DFT results

When the reaction OH* + EtOH → OEt* + H2O (EtOH = ethanol) on amorphous TiO2 with 4.1 OH/nm² (in-plane cell area 1.46 nm²) is calculated with ωB97M-V//r2SCAN+rVV10 (remark: r2SCAN+rVV10 missed its lab check on barriers; a lower path may exist; one patch of a glass that a learned potential made; the saddle may be that of another motion), the Ea from the adsorbed state is 0.70 eV and the saddle-point energy relative to the isolated reactants is -0.50 eV.

We ran PBE0-D3(BJ)//ωB97X-D3(BJ) on gaseous RhMeF2 (name: difluoro(methyl)rhodium) (remark: the singlet is spin-contaminated, so the true gap is probably about twice this) and found that its electronic energy of the singlet state with respect to the triplet state is 0.35 eV.

We ran ωB97M-V//ωB97X-D3(BJ) on gaseous MoF(OH)⁻ (sextet, anion of: fluoro(hydroxo)molybdenum) (remark: the doublet is spin-contaminated, so the true gap may differ much; a ground state's spin is unsure) and found that its doublet energy relative to the sextet without ZPE or thermal corrections is 0.39 eV.

We ran r2SCAN on HSE06 geometries on a N_i center in 4H-carborundum (4H polytype, charge +2, spin 1/2, about Cs symmetry, nucleus: C with 4 Si at 1.83 to 1.90 Å, 2.71 Å from the atom with the most spin, mean of 2 alike) and found that its net spin within the atom's Voronoi cell is 0.018 electrons.

When a W_Ti center in cubic perovskite strontium titanium trioxide is calculated with DD-RSH-CAM (remark: a charge may not be stable), the no-phonon line energy for hole trapping by the defect in charge state +1 is 3.86 eV, the lattice relaxation energy for hole capture by the +1 charge state is 1.12 eV, the mean energy of the phonons coupled to hole capture by a centre of charge +1 is 92 meV, the lower bound to the Huang-Rhys S factor for hole capture at a centre in charge state +1 is 12.2, the classical hole capture barrier (q = +1) is 1.67 eV and the Eem (radiative h⁺ capture, initial charge +1) is 2.74 eV.

When NiAs-type NiBi (P63/mmc) (r2SCAN structure) is calculated with LAK, the a-axis ρ₀λ figure of merit in the constant-mean-free-path approximation is 8.77 ×10⁻¹⁶ Ω m², the c-axis ρ₀λ figure of merit in the constant-mean-free-path approximation is 10.3 ×10⁻¹⁶ Ω m² and the resistivity times electron mean free path (same λ for all states, from the directional mean of the conductivity) is 9.23 ×10⁻¹⁶ Ω m².

When Rh(CH2CHCH2)(CO)2* + H* -> Rh(CO)2* + CH3CHCH2* on Rh (111) is calculated with optB88-vdW//rev-vdW-DF2 (remark: this method puts whole depositions too far uphill), the energy of reaction with all species adsorbed separately is 0.22 eV.

When a C atom (in C4H4S; bonded to H and 2 C, and to Co of the surface; C-C 1.43 to 1.45 Å, C-surface Co 2.30 Å) of reacted thiophene (rearranged) on bare Co(0001) (coverage 1.19 per nm²) is calculated with PBEsol ΔSCF on r2SCAN+rVV10 geometries (remark: its lab check passed, but had no case like this; other products may be lower), the C 1s XPS peak position on a Fermi-referenced binding-energy scale calibrated with one measured line is 284.65 eV.

We ran scalar-relativistic r2SCAN on the isolated neutral Rb–Te diatomic system (lowest electronic state found, relative to the separated-atom limit) (remark: not checked against measurements) and found that its interaction potential at an internuclear distance of 1.3 Å is 80.11 eV, its interaction potential at an internuclear distance of 1.4 Å is 55.66 eV, its interaction potential at an internuclear distance of 1.5 Å is 38.71 eV, its interaction potential at an internuclear distance of 1.6 Å is 27.02 eV, its interaction potential at an internuclear distance of 1.8 Å is 13.22 eV and its interaction potential at an internuclear distance of 2 Å is 5.982 eV.

We ran ωB97M-V/SMD//B3LYP-D4 with 12 explicit outer waters and a learned potential's vibrations on the aqueous conversion of [WO2(C2H3O2)(OH)3]²⁻ (octahedral, singlet, ligand bound by 1 carboxyl O) to [WO3(C2H3O2)(OH)]²⁻ (trigonal bipyramidal, singlet, ligand bound by 1 carboxyl O) (balanced by liquid water; ligand, in any protonation state: acetate) (remark: not checked against measurements; unsure by about 10 kJ/mol) and found that its standard ΔG at 25 °C is 6.0 kJ/mol.

When the reaction MoH((CH3)3CN)2Cl* → Mo((CH3)3CN)2Cl* + H* on Mo(110) is calculated with optB88-vdW//rev-vdW-DF2 (remark: the same calculation in rev-vdW-DF2 missed its lab check; a ligand is bound by another atom than usual), the activation barrier relative to the adsorbed reactant is 0.55 eV.

We ran HSE06 on r2SCAN+rVV10 geometries on antipolar orthorhombic (Pbca) ZrO2 with Ca on 3.12% of the cation sites and compensating vacancies on 1.56% of the O sites (clamped to the polar phase's (001) plane at -3% biaxial strain, in its own lowest orientation, one quasi-random Zr31CaO63 cell) (remark: not checked against measurements) and found that its calculated band-gap energy (counting any defect levels) is 5.2 eV.

We ran rev-vdW-DF2 on 2-butyne adsorbed on bare Cu(111) (molecular adsorbate, areal density 1.14 nm⁻²) (remark: the same calculation in r2SCAN+rVV10 missed its lab check) and found that its adsorption energy, defined as E(adsorbate/surface) − E(surface) − E(free adsorbate) is -1.26 eV.

When the gas-phase dissociation AsH2(NHtBu) → AsH2 + NHtBu is calculated with r2SCAN-D4//ωB97X-D3(BJ) (remark: not checked against measurements), the BDE(0 K) is 2.28 eV.

We ran r2SCAN on a Ti_i center in titanium disilicide (#70) (a < b < c axis setting) (remark: not checked against measurements) and found that its saddle-point volume minus initial-state volume for a jump along b is 3.3 Å^3, its effective attempt frequency ν* from the Vineyard formula, b direction is 52 THz and its magnitude of the imaginary frequency at the saddle point along b is 2.6 THz.

We ran ωB97M-V//ωB97X-D3(BJ) on the gas-phase dissociation ZnCpMe → ZnMe + Cp (remark: not checked against measurements) and found that its BDE(0 K) is 3.09 eV.

We ran ωB97X-D3(BJ) on an intermediate of the gas-phase ligand exchange AlF3 + AlH(CH3)2 → AlHF2 + Al(CH3)2F (singlet, with both the old and the new bonds) and found that its Al–F separation for the bond created by the reaction is 1.86 Å and its Mayer bond order for the aluminum–fluorine bond established in the course of the reaction is 0.52.

We ran LAK on r2SCAN geometries on an In atom (bonded to 6 O at 2.05 to 2.29 Å) in amorphous In-Ga-O with In:Ga = 3:1 (defect-free, melt-quenched sample 2) (remark: such values missed their lab check, which had only other elements; a learned potential made the glass) and found that its ¹¹⁵In quadrupolar coupling constant C_Q is -227 MHz.

We ran r2SCAN on cobalt disilicide (#225) (fluorite structure, [100] tension at a constant hydrostatic pressure of 4 GPa, other stress components relaxed, stress and strain relative to the hydrostatic state) (remark: not checked against measurements; run without spin, though a magnetic state lies lower at the highest stress; in r2SCAN an instability sets in before the peak) and found that its ideal tensile strength (first maximum of the true stress) is 47.0 GPa and its engineering strain corresponding to the ideal tensile strength is 57.5 %.

We ran r2SCAN-D4//ωB97X-D3(BJ) on the reactant complex for gas-phase oxidative addition of SiH2Cl2 to W(CO)5 to give W(SiH2Cl)Cl(CO)5 (S = 0) (remark: not checked against measurements) and found that its relative enthalpy at 298 K (vs. separated reactants) is -85.2 kJ/mol.

When a H_i center in zinc blende Si0.5Ge0.5 (an ordered alloy, charge 0, spin 1/2, about C3v symmetry, nucleus: Ge with 4 Si at 2.40 to 2.42 Å, 4.0 Å from the atom with the most spin, mean of 3 alike) is calculated with r2SCAN on HSE06 geometries (remark: this charge is never the stable one; probably depends on the cell's size; sensitive to the k-mesh), the net spin within the atom's Voronoi cell is 0.021 electrons.

When the gas-phase reaction SnMe3(NEt2) → SnMe2(NEt2) + Me is calculated with ωB97M-V//PBE0-D3(BJ), the reaction enthalpy for bond cleavage at 298 K is 283.1 kJ/mol, the ΔrG (298 K, 1 bar) is 234 kJ/mol, the ΔrG (500 K, 1 bar) is 201 kJ/mol and the ΔrG (700 K, 1 bar) is 167 kJ/mol.

When H3O⁺-assisted hydrolytic Ge–F bond scission in aqueous [GeF4–F]⁻ (plus 3 explicit H2O, etchant conc. 1 M, proceeding associatively) is calculated with r2SCAN-D4/SMD//B3LYP-D4 (remark: this method missed its lab check; the change with temperature is unreliable), the per-bond log10 TST rate (rate in s⁻¹) for 1 M etchant at T = 80 °C is 3.9 and the per-bond log10 TST rate (rate in s⁻¹) for 1 M etchant at T = 160 °C is 3.7.

We ran r2SCAN on a Zn atom (neighbours O at 1.89, 1.94 and 2.02 Å; nearest metal In at 3.04 Å; 1.84 Å from the defect) at an O vacancy (charge +1; the missing O was bonded to 2 In and 2 Zn; nearest metals Zn at 1.8 Å, In at 2.2 Å, In at 2.5 Å, Zn at 2.6 Å and Ga at 3.3 Å) in amorphous In-Ga-Zn oxide (In:Ga:Zn = 1:1:2) (remark: a learned potential made the glass; this form is never the stable one in HSE06) and found that its integrated s spin density within the atom's PAW sphere is 0.029 electrons, its atomic p spin population (PAW sphere) is 0.034 electrons and its spin-up minus spin-down d occupation in the atom's PAW sphere is 0.014 electrons.

When the metal with the most spin at an O vacancy holding one H (charge 0; with one electron trapped on metals) in amorphous In-Ga-Zn-O (In:Ga:Zn = 1:2:1) is calculated with LAK on r2SCAN geometries (remark: not checked against measurements; a learned potential made the glass; the isotropic part lacks core polarization; such forms are almost never the stable ones; some sites may ionize in a larger cell), the isotropic ¹¹⁵In hyperfine coupling (mean over 8 sites where that is In) is 4936 MHz, the isotropic part of the ¹¹⁵In hyperfine tensor (lowest across 8 sites where the atom concerned is In) is 2115 MHz, the isotropic hyperfine coupling constant (hfcc) of indium-115, maximum for the 8 sites in which that atom is indium is 8607 MHz, the scatter (1σ) of the isotropic ¹¹⁵In hyperfine coupling (over 8 sites where that is In) is 2718 MHz, the isotropic ⁶⁹Ga hyperfine coupling (mean over 5 sites where that is Ga) is 1615 MHz and the isotropic ⁶⁹Ga hyperfine coupling (lowest of 5 sites where that is Ga) is 1129 MHz.

When the gas-phase ion-pair formation e⁻ + SeHEt → SeH⁻ + C2H5⁺ + e⁻ is calculated with r2SCAN-D4//ωB97X-D3(BJ) (remark: not checked against measurements), the thermodynamic threshold energy at 0 K is 8.60 eV.

When the gas-phase reaction HfCl4 + Si(O)(OSiH3)2 → Hf(OSiCl(OSiH3)2)Cl3 (second reactant: a molecular model of a silanone, which is an Si=O; surface modeled: silica) is calculated with PBE0-D3(BJ)//ωB97X-D3(BJ) (remark: not checked against measurements), the ΔH_rxn at 298 K is -295.5 kJ/mol.

We ran rev-vdW-DF2 on the reaction CH3C(CH2)OH* → CH3C(CH)OH* + H* on Ru(10-11) and found that its d(C–H) at the transition state for the bond being cleaved is 1.60 Å, its modulus of the imaginary harmonic frequency of the transition structure on a rigid slab is 826 cm-1, its net QTAIM charge on the adsorbate in the transition state is -0.35 e and its zero-point energy correction to the forward activation energy is -0.12 eV.

We ran HSE06-D3(BJ)//r2SCAN+rVV10 on the reaction C5H13O2Si* + H* → C3H8 + C2H6O2Si* at a full inhibitor layer of trimethoxy(propyl)silane (bound by Si(nPr)(OMe)3 + H* → SiC5H13O2* + CH4O; 1.6 per nm²) on amorphous Ta2O5 with 4.7 OH/nm² (in-plane cell area 1.27 nm²) (remark: r2SCAN+rVV10 missed its lab check on layers' densities and losses; one patch of a glass that a learned potential made; the slab has a lower form) and found that its activation barrier is 1.94 eV and its energy of reaction to the separated products is 0.62 eV.

When an O atom (bonded to 1 In, 1 Ga and 2 Zn; 3.31 Å from the defect) at an O vacancy holding two H (charge 0; as two H on metals; the missing O was bonded to 3 In and 1 Ga; nearest metals Ga at 1.9 Å, In at 2.3 Å, In at 2.4 Å, In at 2.8 Å and In at 3.6 Å) in amorphous InGaZnO4 with a low mass density of 5.53 g cm⁻³ is calculated with LAK on r2SCAN geometries (remark: such values missed their lab check; a learned potential made the glass; includes a lasting rearrangement of the glass), the NQCC C_Q for ¹⁷O is 3.30 MHz.

We ran rev-vdW-DF2 on a 4-layer stack of MoSe2 in AbA CaC AcA CbC stacking (sites lettered from the bottom, anions in capitals) (remark: not checked against measurements) and found that its Ev vs. top-surface vacuum level is -5.287 eV and its E_CBM − E_vac (top side) is -4.348 eV.

We ran r2SCAN on H at the Ir Σ3 (111)[1-10] symmetric tilt GB (fcc) (substitutional at an Ir site 3.5 Å from the GB plane, one solute per 0.77 nm²) (remark: this method missed its lab check; the solute relaxes over 1 Å off that site) and found that its energy change on moving the solute from an interstitial site in bulk Ir to the segregation site is 0.50 eV.